r2SCAN+D3(BJ) gives ordered PtTe$_{0.5}$Se$_{1.5}$ (P2/m, No. 10) a lattice parameter a of 6.603 Å, a b-axis lattice constant of 3.815 Å, a c-axis lattice parameter of 10.40 Å, a density of 9.569 g/cm3, a mean nearest-neighbour distance of 2.544 Å and a lattice angle β of the conventional cell of 90.75 degrees.
PBE+D3(BJ) gives hafnium(IV) telluride (HfTe$_{2}$) (P$\bar{3}$m1, No. 164) (under an applied pressure of 8 GPa) a lattice parameter a of 3.681 Å, a c-axis lattice parameter of 6.249 Å, a density of 9.823 g/cm3, a mean nearest-neighbour distance of 2.805 Å, a smallest first-neighbour distance of hafnium of 2.805 Å and a maximum distance from Hf to its first-shell neighbors of 2.805 Å. As measured, HfTe2 (octahedral coordination, P-3m1) at ambient pressure has a = 3.949, c = 6.651 Å.
DFT (PBEsol) predicts that ordered Ga$_{0.5}$Al$_{0.5}$As (P3m1, No. 156) ((0001) biaxial strain, ε = -0.75%) has a lattice parameter a of 3.981 Å, a c-axis lattice parameter of 19.87 Å, a density of 4.504 g/cm3, a mean nearest-neighbour distance of 2.448 Å, a smallest first-neighbour distance of arsenic of 2.444 Å and a maximum distance from As to its first-shell neighbors of 2.470 Å.
r2SCAN meta-GGA gives W$_{2}$NbCrN$_{4}$ (P3m1, No. 156) ((0001) biaxial strain, ε = +2%) a lattice parameter a of 2.897 Å, a c-axis lattice parameter of 22.23 Å, a density of 11.69 g/cm3, a mean nearest-neighbour distance of 2.149 Å, a smallest first-neighbour distance of tungsten of 2.136 Å and a maximum distance from W to its first-shell neighbors of 2.275 Å.